DFT results

Formula, Space group, System, Theory, Remark, Enthalpy of formation [eV/atom]
Nb4Ta2C3N3, "P3m1, no. 156", -, DFT (PBE), -, -0.85
ZrPtS2Se2, Pm, "sheet, 1 layer", rev-vdW-DF2, -, -0.83
PtPdGeSi, "Pmn21, no. 31", -, MACE-MPA-0 (machine-learned potential), -, -0.56
Sn5SiC6, "P31m, no. 157", -, DFT (PBEsol), -, 0.60
MoTiTe4, "Pmn21, no. 31", "atomically thin sheet, 1-layer", r2SCAN+rVV10, doubtful: it includes the strain energy of another functional's geometry, -0.34
AlSc3N4, "R-3m, no. 166", -, DFT (PBE), doubtful: it includes the strain energy of another functional's geometry, -1.71
YCI, "C2/m, no. 12", -, MACE-MPA-0 (machine-learned potential), doubtful: it includes the strain energy of another functional's geometry, -0.98
Ti3HfO8, "Pm, no. 6", -, SevenNet-0 (machine-learned potential), -, -3.17
YScN2, "C2, no. 5", -, PET-OMat-S+D3(BJ) (machine-learned potential), -, -1.98
NaAgO2, C2/m, -, MACE-MPA-0 (machine-learned potential), -, -0.81
Sn3Ag5Co4, "P3m1, no. 156", -, MACE-MPA-0 (machine-learned potential), -, 0.19
MoWS2Te2, "Cm, no. 8", -, rVV10, -, -0.49